Crystal  Case  Method  Remark  Stable charge with the Fermi level at the VBM of 4H-SiC [e]  Stable charge with the Fermi level at the CBM of 4H-SiC [e]
a Si vacancy with 2 N in place of 2 C beside it near the interface of SiO2 on the polar faces of 4H-SiC  3.2 Å into the 4H-SiC from interface 1, the Si face, (0001), of 4H-SiC against SiO2  hybrid DFT (HSE06)  one site in one model; shallow levels aren't counted; a broken-symmetry spin state  0.00  -2